| Formula | Case | Functional | Remark | Result |
|---|---|---|---|---|
| CH₃CHC(C)O(ads) → CH₂CHC(C)O(ads) + H(ads) on the Mo(321) surface | - | rev-vdW-DF2 | this method missed its lab check | activation energy from the adsorbed reactant 0.38 eV |
| reaction Ta((CH3)3CN)* → Ta(CH3C(CH2)(CH3)N)* + H* on N-terminated ε-TaN(10-11) | - | r2SCAN+rVV10//rev-vdW-DF2 | the same calculation in rev-vdW-DF2 missed its lab check | activation energy from the adsorbed reactant 0.31 eV |
| the reaction IrF6* → IrF5* + F* on Al/Ir-terminated IrAl(110) | - | optB88-vdW//rev-vdW-DF2 | the same calculation in rev-vdW-DF2 missed its lab check; the surface itself rearranges; it probably has a faster way to split | activation energy from the adsorbed reactant 0.03 eV; apparent activation energy relative to the gas-phase reactant -4.67 eV |
| decomposition of adsorbed Ni(CH₂CHCH₂)(CH₂CHCH) to adsorbed Ni(CH₂CHCH₂) and adsorbed CH₂CHCH on the Ni(111) surface | - | RPBE//rev-vdW-DF2 | the saddle has no imaginary mode on a rigid slab | activation energy from the adsorbed reactant 0.76 eV |
| SiH₃N(CH₃)₂_ad → N(CH₃)₂_ad + SiH₃_ad on ZrSi₂(021) (Si-term., c < a < b) | - | r2SCAN+rVV10//rev-vdW-DF2 | the same calculation in rev-vdW-DF2 missed its lab check; the path may rise further; only an estimate, as no saddle converged | activation energy from the adsorbed reactant 0.23 eV; apparent activation energy relative to the gas-phase reactant -0.99 eV |
| splitting of CH₂OH* into CH₂* + OH* on the mixed nickel/silicon-terminated NiSi(111) surface | - | RPBE//rev-vdW-DF2 | - | activation energy from the adsorbed reactant 0.65 eV |
| splitting of Co(CO)(NO)* into Co(CO)* + NO* on the mixed cobalt/silicon-terminated CoSi(100) surface | - | rev-vdW-DF2 | this method missed its lab check; an earlier saddle may be higher | activation energy from the adsorbed reactant 0.75 eV |
| decomposition of chemisorbed or physisorbed AlCl₂F to surface-bound AlCl₂ and F on Al/Ni-terminated NiAl(110) | - | RPBE//rev-vdW-DF2 | - | activation energy from the adsorbed reactant 0.64 eV; apparent activation energy relative to the gas-phase reactant -0.31 eV |
| NH(ads) → H(ads) + N(ads) on Rh(111) at 7.9 nm⁻² NH precoverage | 1.01 nm² of surface per periodic cell | optB88-vdW//rev-vdW-DF2 | the same calculation in rev-vdW-DF2 missed its lab check on clean surfaces' barriers; the layer rearranges into a higher form than its reference, and a lower one may exist | activation energy from the adsorbed reactant 1.20 eV; activation barrier for the back reaction starting from separately adsorbed products 0.85 eV; transition-state energy relative to that on the clean surface, both referenced to the gas phase 1.45 eV |
| CH₃NH₂* dissociation to CH₃* + NH₂* on Si-terminated WSi₂(112) (tetragonal phase) | - | rev-vdW-DF2 | this method missed its lab check | activation energy from the adsorbed reactant 1.58 eV; apparent activation energy relative to the gas-phase reactant 0.30 eV |
| scission of chemisorbed TiF into adsorbed Ti and F on C54-TiSi₂(111) terminated by Si | - | RPBE//rev-vdW-DF2 | - | activation energy from the adsorbed reactant 1.03 eV |
| the reaction Al(CH3CH(CH2)CH3)Br2* → Al(CH3CH(CH2)CH3)Br* + Br* on Al/Sc-terminated Al3Sc(111) | - | rev-vdW-DF2 | this method missed its lab check | activation energy from the adsorbed reactant 0.05 eV; apparent activation energy relative to the gas-phase reactant -2.07 eV |